According to PBE0-D3(BJ)//ωB97X-D3(BJ), gaseous MnBr(CO)5⁺ (doublet, cation of: bromopentacarbonylmanganese) (remark: a ground state's spin is unsure) has an electronic energy of the sextet relative to the doublet of 0.52 eV. At the a mean-field microkinetic model on RPBE//rev-vdW-DF2 (worse than guessing on published processes) level, thermal ALD of CoSi2 on Si-terminated CoSi2(111) from CoCp(CO)2, then SiCl4, then H2 (doses: 10 Pa for 2 s then 100 Pa for 10 s then 100 Pa for 10 s, with 5 s purges) (remark: this model missed its lab check; growth from the precursor alone may be false; the model has no sink for the precursor's carbon, so any that stays limits growth; no growth of CoSi2; that may be false, as this functional puts deposition too far uphill) shows a net Co deposition per ALD cycle at 100 °C of 0.00 atoms/nm², a net Si deposition per ALD cycle at 100 °C of 0.00 atoms/nm², a net Co deposition per ALD cycle at 200 °C of 0.00 atoms/nm², a net Si deposition per ALD cycle at 200 °C of 0.00 atoms/nm², a net Co deposition per ALD cycle at 300 °C of 0.00 atoms/nm² and a net Si deposition per ALD cycle at 300 °C of 0.00 atoms/nm².